Simulation summary

r²SCAN predicts that intermetallic AlVPd₂ in P4/mmm has an E_form of -0.51 eV atom⁻¹.
GGA-PBEsol predicts that ordered AlP₀.₅Sb₀.₅ in P3m1 ((0001) in-plane biaxial strain of +3%) has an atomic volume of 25.6 Å³ per atom.
r²SCAN+D3(BJ) gives Mo₃S₃Se₂Te in Cm ((001) in-plane biaxial strain of -0.75%) a cell length a of 16.81 Å, a lattice constant b of 3.251 Å, a c-axis lattice parameter of 6.808 Å, a density of 6.219 g/cm³, a nearest-neighbor distance averaged over all atoms of 2.455 Å and a minimum first-shell coordination distance d_min of S of 2.387 Å.
MACE-MPA-0+D3(BJ) (machine-learned potential) gives Sr₂AsPS₆ in R3 an E_form of -1.05 eV atom⁻¹.
HSE predicts that the yttrium aluminum tungsten sulfide YAlWS₆ in P312 has a computed E_gap of 0.52 eV.
HSE gives intermetallic Cu₆InSn in Fm-3m a density of states N(E) averaged over approximately E_F ± 0.2 eV of 0.212 states/eV per atom.
MACE-MPA-0 (machine-learned potential) gives the titanium tantalum aluminum carbide Ti₂TaAlC₂ in P3m1 an atomic volume of 12.9 Å³ per atom.
r²SCAN gives Cd₃STe₂ in P-3m1 an atomic volume of 25.4 Å³ per atom.